1. Au$_2$Sn$_3$S$_4$ (R$\bar{3}$m): r²SCAN+rVV10 average volume per atom 23.3 Å^3/atom
2. CuRu$_2$O$_6$ (Immm): r²SCAN+U largest atom-resolved magnetic moment 1.11 Bohr magnetons, saturation magnetic polarisation J$_s$ 0.00 T
3. Hf$_2$Te$_5$ (P2$_1$/m): DFT (r2SCAN) D$_{calc}$ 7.37 g/cm^3, energy above the convex hull of competing phases 26 meV/atom, crystal binding energy relative to isolated atoms 4.27 eV/atom
4. Cr2OsC (R-3m), no spin: DFT (r2SCAN) D$_{calc}$ 11.90 g/cm^3, crystal binding energy relative to isolated atoms 5.59 eV/atom, DOS at the Fermi level 0.574 per eV per atom
5. InGa3S6 (P31): r²SCAN+rVV10 theoretical electronic band gap 2.32 eV
6. ZnFeO2 (Cm): r²SCAN+U D$_{calc}$ 5.26 g/cm^3, energy above the convex hull of competing phases 50 meV/atom
7. SrPtAs$_2$O$_5$ (C2/c): DFT (r2SCAN) average volume per atom 15.7 Å^3/atom
8. RbLiGe$_2$Te$_3$ (P6$_3$/m), no spin: r²SCAN+rVV10 theoretical smallest direct band-gap energy E$_g$,dir 1.52 eV
9. LiAlW$_2$N$_4$ (Pnnm): DFT (r2SCAN) ΔH$_f$ -1.04 eV/atom
10. Mn2P (Cmcm): DFT (r2SCAN) D$_{calc}$ 6.10 g/cm^3, energy above the convex hull of competing phases 220 meV/atom, crystal binding energy relative to isolated atoms 3.61 eV/atom, DOS at the Fermi level 0.54 per eV per atom; vs experiment: Mn2P (P-62m): density 6.33 g/cm³
11. SrCO$_3$ (P$\bar{6}$2c): DD-RSH-CAM with spin-orbit coupling theoretical energy by which the lowest direct gap exceeds the band gap with the DD-RSH-CAM functional 0.00 eV
12. NiPd$_5$P (P4/mmm), (100) facet: DFT (r2SCAN) specific surface energy 1.55 J/m^2
13. Mn$_4$PdPt$_3$ (I4/mmm), species: F2, start: crystal: BEEF-vdW energy released on F$_2$ uptake 7.25 eV per molecule, gravimetric F$_2$ uptake in the first step 1.7 %
14. Ni$_2$ScS$_4$ (C2/m): DFT (r2SCAN) magnetization M 0.00 μB/atom
15. MnSnVO$_6$ (P312): r²SCAN+U+rVV10 magnetization M 0.44 μB/atom
16. La$_3$Co$_4$Ni$_{11}$ (Cmmm): DFT (r2SCAN) ΔH$_f$ -0.16 eV/atom